{"formula": "SrCa2Pb4S7", "sg": "C2/m", "xc": "r2SCAN meta-GGA", "ε_∞ (r2SCAN)": 7.56}
{"formula": "Rb₂Ti₄O₉", "sg": "P6₃/m", "xc": "r2SCAN meta-GGA", "formation energy per atom [eV atom⁻¹]": -3.1}
{"formula": "V2O5", "sg": "P4mm", "case": "(102) surface", "xc": "r2SCAN meta-GGA", "specific surface energy [J/m^2]": 0.2}
{"formula": "Ni₁₁Au₆Si", "sg": "P-3", "xc": "r2SCAN meta-GGA", "remark": "the magnetic order is undecided", "largest atom-resolved magnetic moment [μB]": 0.78, "spontaneous magnetization [T]": 0.33, "unsigned degree of spin polarisation at E_F [%]": 53, "ferromagnetic stabilization energy relative to the lowest competing magnetic order [meV per magnetic atom]": 1}
{"formula": "ScZr₂Rh₂", "sg": "I4/mmm", "xc": "a learned potential, on slabs that it relaxed and DFT didn't", "weighted surface energy ⟨γ⟩ from the Wulff construction (slabs optimised with an ML potential, not with DFT) [J/m^2]": 2.08, "area fraction of the dominant facet family in the Wulff shape (MLIP-relaxed slabs, no DFT relaxation) [%]": 30, "flatness of the equilibrium crystal shape from slabs relaxed with a machine-learning potential rather than DFT": 1.02, "Wulff shape elongation (MLIP-relaxed slabs, no DFT relaxation)": 1, "equilibrium morphology sphericity (slabs optimised by ML potential, not by DFT)": 0.96}
{"formula": "PbO", "sg": "Cmcm", "xc": "r2SCAN meta-GGA", "mass density [g/cm3]": 7.49, "energy relative to the most stable decomposition products [meV per atom]": 21, "atomisation energy per atom [eV atom⁻¹]": 4.03, "observed": "PbO (phase not stated): density = 9.13 g/cm³, cohesive energy = 662 kJ/mol (heats of formation)"}
{"formula": "Ni2AlGe", "sg": "P21", "xc": "r2SCAN meta-GGA", "formation energy per atom [eV atom⁻¹]": -0.4}
{"formula": "SrLaNiCu₂", "sg": "Cmcm", "case": "(131)-oriented surface, spin-unpolarized", "xc": "r2SCAN meta-GGA", "specific surface energy [J/m^2]": 0.7}
{"formula": "Lu₅Ir₄Ge₁₀", "sg": "P4/mbm", "xc": "r2SCAN meta-GGA", "mass density [g/cm3]": 11.20, "energy relative to the most stable decomposition products [meV per atom]": -5, "atomisation energy per atom [eV atom⁻¹]": 5.45, "electronic DOS g(E_F) [per eV per atom]": 0.33}
{"formula": "Ca₃ZnSi₂", "sg": "Pnma", "xc": "r2SCAN meta-GGA", "specific surface energy of the easiest face in its most favourable termination [J/m^2]": 0.61, "top-view Si coverage of the most stable facet [%]": 31}
{"formula": "LiAgGaAlS4", "sg": "I-4", "case": "P on S's site", "xc": "the study of a defect (r²SCAN, along one configuration coordinate)", "RT width of the acceptor PL band [eV]": 0.34, "defect Huang-Rhys factor S": 8.6}
{"formula": "Ta₆CN₂", "sg": "P-31m", "case": "(0001)-oriented surface", "xc": "r2SCAN meta-GGA", "vacuum work function [eV]": 4.8}
{"formula": "Sn(PO₄)F", "sg": "P4/n", "xc": "r2SCAN meta-GGA", "calculated band-gap energy [eV]": 3.9}
{"formula": "MgAl₈V₃O₁₆", "sg": "P1", "xc": "r²SCAN+U", "atomic volume [Å3/atom]": 10}
{"formula": "KCuZrS₃", "sg": "Cmcm", "xc": "r²SCAN+rVV10", "shear modulus [GPa]": 31, "tensile modulus [GPa]": 76}
{"formula": "Si₄P₂S₅", "sg": "P4₂/mcm", "case": "carriers: electrons", "xc": "HSE06 hybrid DFT", "HSE06 electron effective mass along the lightest direction [m₀]": 2.29, "largest principal electron effective mass (HSE06) [m₀]": 25.25, "assured conduction-band density of states effective mass at the HSE06 level [m₀]": 3.77, "electron Fermi-surface complexity factor calculated with the HSE06 hybrid functional": 1.2, "assured N_v*K* for electrons (HSE06)": 1.2, "smallest HSE06-calculated vertical energy difference between the electron band and the next band near the CB edge [eV]": 0.00}
{"formula": "MoP", "sg": "P-6m2", "case": "(20-21)-oriented surface", "xc": "r2SCAN meta-GGA", "specific surface energy [J/m^2]": 2.3}
{"formula": "K₃CuO₂", "sg": "P4₁2₁2", "xc": "r2SCAN meta-GGA", "compression modulus [GPa]": 28}
{"formula": "Ca2Nb3Ge4", "sg": "Pnma", "xc": "r2SCAN meta-GGA", "compression modulus [GPa]": 107}
{"formula": "NiFeHfTi2Mo18S41", "sg": "P1", "xc": "r2SCAN meta-GGA", "remark": "the magnetic order is undecided", "magnetic moment per atom [Bohr magnetons per atom]": 0.0}
{"formula": "Co₂Ir", "sg": "P-3m1", "xc": "r2SCAN meta-GGA", "calculated band-gap energy [eV]": 0.0}
{"formula": "NaTa₂N₃", "sg": "P-3m1", "case": "(0001)-oriented surface", "xc": "r2SCAN meta-GGA", "vacuum work function [eV]": 2.5}
{"formula": "Ca₆C₉H₉Br₁₀Cl₂", "sg": "P-3", "xc": "r2SCAN meta-GGA", "mass density [g/cm3]": 2.71, "energy relative to the most stable decomposition products [meV per atom]": 32, "atomisation energy per atom [eV atom⁻¹]": 4.51}
{"formula": "BeSnAs2", "sg": "Pna21", "case": "(110) surface", "xc": "r2SCAN meta-GGA", "remark": "may be polar", "specific surface energy [J/m^2]": 0.8}